Simulation summary

1. gas-phase dissociative ionization e⁻ + BMe(OMe)2 → B(OMe)2 + CH3⁺ + 2 e⁻: PBE0-D3(BJ)//ωB97X-D3(BJ) (remark: not checked against measurements) thermodynamic threshold (T = 0 K) 14.36 eV
2. electron-impact fragmentation of SiCl(OH)3 gas into the positive ion SiCl(OH)2⁺ and the negative ion OH⁻: ωB97M-V//ωB97X-D3(BJ) (remark: not checked against measurements) thermodynamic threshold (T = 0 K) 11.12 eV
3. electron-attachment-induced fragmentation of vapor-phase Rh(O)H2 into Rh(O)H⁻ and neutral H: PBE0-D3(BJ)//ωB97X-D3(BJ) (remark: not checked against measurements; a ground state's spin is unsure) thermodynamic threshold (T = 0 K) 0.71 eV
4. gas-phase dissociative electron attachment e⁻ + Si(allyl)F3 → SiF3 + allyl⁻: B2GP-PLYP-D3(BJ)//ωB97X-D3(BJ) (remark: not checked against measurements) thermodynamic threshold (T = 0 K) 3.10 eV
5. the gas-phase ion-pair formation e⁻ + SiMe(NCO) → SiMe⁺ + NCO⁻ + e⁻: CCSD(T)//ωB97X-D3(BJ) (remark: not checked against measurements) thermodynamic threshold (T = 0 K) 8.25 eV
6. the gas-phase dissociative electron attachment e⁻ + TaF4(SMe) → TaF3(SMe)⁻ + F: r2SCAN-D4//ωB97X-D3(BJ) (remark: not checked against measurements) thermodynamic threshold (T = 0 K) 4.78 eV
7. gas-phase ion-pair formation e⁻ + SnMe(OH)2 → Sn(OH)2⁻ + CH3⁺ + e⁻: PBE0-D3(BJ)//ωB97X-D3(BJ) (remark: not checked against measurements) thermodynamic threshold (T = 0 K) 10.25 eV
8. gas-phase dissociative ionization e⁻ + Ir(Me-amd)(CO)2 → Ir(CO)2⁺ + Me-amd + 2 e⁻, Me-amd: N,N'-dimethylacetamidinato: B2GP-PLYP-D3(BJ)//ωB97X-D3(BJ) (remark: not checked against measurements; a ground state's spin is unsure) thermodynamic threshold (T = 0 K) 13.20 eV
9. gas-phase dissociative ionization e⁻ + As(vinyl)2 → As(vinyl) + C2H3⁺ + 2 e⁻: PBE0-D3(BJ)//ωB97X-D3(BJ) (remark: not checked against measurements) thermodynamic threshold (T = 0 K) 11.78 eV
10. F⁻ production by DEA to gas-phase CF3CN with CF2CN as the neutral fragment, parent molecule: trifluoroacetonitrile: PBE0-D3(BJ)//ωB97X-D3(BJ) (remark: not checked against measurements) thermodynamic threshold (T = 0 K) 1.57 eV
11. GeO + I⁺ + 2e⁻ channel in the electron ionization of gas-phase GeOI: B2GP-PLYP-D3(BJ)//ωB97X-D3(BJ) (remark: not checked against measurements) thermodynamic threshold (T = 0 K) 10.46 eV
12. the gas-phase dissociative electron attachment e⁻ + ZrCl(OEt) → Zr(OEt)⁻ + Cl: PBE0-D3(BJ)//ωB97X-D3(BJ) (remark: not checked against measurements; a ground state's spin is unsure) thermodynamic threshold (T = 0 K) 4.80 eV